r2SCAN run on Cd₂BaGe₂ (I4/mmm, tetragonal) finished: high-frequency edge of the phonon DOS = 212 cm-1, centroid of the phonon DOS = 104 cm-1, Debye temperature from the mean phonon frequency = 200 K, widest phononic band gap = 33 cm-1, zero-point vibrational energy = 19.4 meV per atom, specific heat at constant volume at 298 K = 0.240 J/g·K
r2SCAN run on Be2Sn2AsP3 (C2) finished: high-frequency edge of the phonon DOS = 581 cm-1, maximum longitudinal phonon frequency at the Gamma point = 581 cm-1, centroid of the phonon DOS = 288 cm-1, Debye temperature from the mean phonon frequency = 552 K, widest phononic band gap = 119 cm-1, zero-point vibrational energy = 53.5 meV per atom
r²SCAN+rVV10 run on SnBi₄Se₇ (P3̄m1, trigonal) finished: high-frequency edge of the phonon DOS = 181 cm-1, centroid of the phonon DOS = 101 cm-1, Debye temperature from the mean phonon frequency = 193 K, widest phononic band gap = 0 cm-1, zero-point vibrational energy = 18.7 meV per atom, specific heat at constant volume at 298 K = 0.194 J/g·K
r2SCAN run on La2AgBiS5 (Pnma) finished: high-frequency edge of the phonon DOS = 306 cm-1, centroid of the phonon DOS = 156 cm-1, Debye temperature from the mean phonon frequency = 299 K, widest phononic band gap = 0 cm-1, zero-point vibrational energy = 29.0 meV per atom, specific heat at constant volume at 298 K = 0.281 J/g·K
r²SCAN+rVV10 run on TaAg₃Te₂Se₂ (Cmm2, orthorhombic) finished: high-frequency edge of the phonon DOS = 258 cm-1, maximum longitudinal phonon frequency at the Gamma point = 258 cm-1, centroid of the phonon DOS = 122 cm-1, Debye temperature from the mean phonon frequency = 234 K, widest phononic band gap = 44 cm-1, zero-point vibrational energy = 22.7 meV per atom
r2SCAN run on Nb₈Cu₂O₂₁ (C2/m, monoclinic) finished: high-frequency edge of the phonon DOS = 978 cm-1, maximum longitudinal phonon frequency at the Gamma point = 978 cm-1, centroid of the phonon DOS = 379 cm-1, Debye temperature from the mean phonon frequency = 726 K, widest phononic band gap = 17 cm-1, zero-point vibrational energy = 70.4 meV per atom
r²SCAN+rVV10 run on C₆H₁₄Cl₄N₄ (Pnnm, orthorhombic) finished: high-frequency edge of the phonon DOS = 3207 cm-1, centroid of the phonon DOS = 1164 cm-1, Debye temperature from the mean phonon frequency = 2232 K, widest phononic band gap = 977 cm-1, zero-point vibrational energy = 216.4 meV per atom, specific heat at constant volume at 298 K = 0.968 J/g·K
r²SCAN+rVV10 run on BiCO₃ (R3̄m, rhombohedral) finished: high-frequency edge of the phonon DOS = 1533 cm-1, maximum longitudinal phonon frequency at the Gamma point = 1528 cm-1, centroid of the phonon DOS = 509 cm-1, Debye temperature from the mean phonon frequency = 976 K, widest phononic band gap = 413 cm-1, zero-point vibrational energy = 94.6 meV per atom
r²SCAN+rVV10 run on AgAlSiSe4 (I-4) finished: high-frequency edge of the phonon DOS = 436 cm-1, maximum longitudinal phonon frequency at the Gamma point = 436 cm-1, centroid of the phonon DOS = 193 cm-1, Debye temperature from the mean phonon frequency = 370 K, widest phononic band gap = 71 cm-1, zero-point vibrational energy = 35.9 meV per atom
r2SCAN run on HfCuKSe₂S (Cmcm, orthorhombic) finished: high-frequency edge of the phonon DOS = 319 cm-1, centroid of the phonon DOS = 147 cm-1, Debye temperature from the mean phonon frequency = 283 K, widest phononic band gap = 0 cm-1, zero-point vibrational energy = 27.4 meV per atom, specific heat at constant volume at 298 K = 0.302 J/g·K
r2SCAN run on Pd₂YO₄ (I4₁/a, tetragonal) (remark: may be too low, without LO-TO splitting) finished: high-frequency edge of the phonon DOS = 614 cm-1
r²SCAN+U run on Mn₄ZnO₈ (R3̄m, rhombohedral) (remark: may be too low, without LO-TO splitting) finished: high-frequency edge of the phonon DOS = 640 cm-1
r2SCAN run on CdAg₂O₄ (I4₁/amd, tetragonal) finished: high-frequency edge of the phonon DOS = 634 cm-1, maximum longitudinal phonon frequency at the Gamma point = 630 cm-1, centroid of the phonon DOS = 311 cm-1, Debye temperature from the mean phonon frequency = 596 K, widest phononic band gap = 55 cm-1, zero-point vibrational energy = 57.8 meV per atom
r2SCAN run on aluminate sodalite Al₆Sr₄O₁₂Se finished: high-frequency edge of the phonon DOS = 949 cm-1, centroid of the phonon DOS = 400 cm-1, Debye temperature from the mean phonon frequency = 767 K, widest phononic band gap = 102 cm-1, zero-point vibrational energy = 74.4 meV per atom, specific heat at constant volume at 298 K = 0.528 J/g·K
r²SCAN+U run on CrScSr₃O₆ (R3̄c, rhombohedral) finished: high-frequency edge of the phonon DOS = 628 cm-1, centroid of the phonon DOS = 312 cm-1, Debye temperature from the mean phonon frequency = 598 K, widest phononic band gap = 0 cm-1, zero-point vibrational energy = 58.0 meV per atom, specific heat at constant volume at 298 K = 0.489 J/g·K
r2SCAN run on C15 CaNi2 (Fd-3m) finished: high-frequency edge of the phonon DOS = 259 cm-1, centroid of the phonon DOS = 171 cm-1, Debye temperature from the mean phonon frequency = 328 K, widest phononic band gap = 0 cm-1, zero-point vibrational energy = 31.8 meV per atom, specific heat at constant volume at 298 K = 0.447 J/g·K
r2SCAN run on NbRuO₄ (I4₁md, tetragonal) (remark: may be too low, without LO-TO splitting) finished: high-frequency edge of the phonon DOS = 798 cm-1
r²SCAN+rVV10 run on GaInZnTe₄ (I4̄, tetragonal) finished: high-frequency edge of the phonon DOS = 222 cm-1, maximum longitudinal phonon frequency at the Gamma point = 222 cm-1, centroid of the phonon DOS = 120 cm-1, Debye temperature from the mean phonon frequency = 230 K, widest phononic band gap = 18 cm-1, zero-point vibrational energy = 22.3 meV per atom
r²SCAN+rVV10 run on C₁₆H₁₀CdN₆S₂ (P1̄, triclinic) finished: high-frequency edge of the phonon DOS = 3207 cm-1, maximum longitudinal phonon frequency at the Gamma point = 3207 cm-1, centroid of the phonon DOS = 996 cm-1, Debye temperature from the mean phonon frequency = 1910 K, widest phononic band gap = 991 cm-1, zero-point vibrational energy = 185.2 meV per atom
r2SCAN run on Ga₄NiY (Cmcm, orthorhombic) finished: high-frequency edge of the phonon DOS = 281 cm-1, centroid of the phonon DOS = 151 cm-1, Debye temperature from the mean phonon frequency = 289 K, widest phononic band gap = 0 cm-1, zero-point vibrational energy = 28.0 meV per atom, specific heat at constant volume at 298 K = 0.334 J/g·K
r2SCAN run on HgCu₂SiSe₂S₂ (C2, monoclinic) finished: high-frequency edge of the phonon DOS = 501 cm-1, maximum longitudinal phonon frequency at the Gamma point = 501 cm-1, centroid of the phonon DOS = 187 cm-1, Debye temperature from the mean phonon frequency = 359 K, widest phononic band gap = 89 cm-1, zero-point vibrational energy = 34.8 meV per atom
r2SCAN run on Ca₈N₄S (F4̄3m, cubic) finished: high-frequency edge of the phonon DOS = 489 cm-1, centroid of the phonon DOS = 246 cm-1, Debye temperature from the mean phonon frequency = 471 K, widest phononic band gap = 0 cm-1, zero-point vibrational energy = 45.7 meV per atom, specific heat at constant volume at 298 K = 0.696 J/g·K
r2SCAN run on Ca2Pd3Ge (R-3m) finished: high-frequency edge of the phonon DOS = 238 cm-1, centroid of the phonon DOS = 139 cm-1, Debye temperature from the mean phonon frequency = 266 K, widest phononic band gap = 0 cm-1, zero-point vibrational energy = 25.8 meV per atom, specific heat at constant volume at 298 K = 0.304 J/g·K
r2SCAN run on LaAl₃B₄O₁₂ (R32, rhombohedral) finished: high-frequency edge of the phonon DOS = 1472 cm-1, maximum longitudinal phonon frequency at the Gamma point = 1472 cm-1, centroid of the phonon DOS = 575 cm-1, Debye temperature from the mean phonon frequency = 1104 K, widest phononic band gap = 157 cm-1, zero-point vibrational energy = 107.0 meV per atom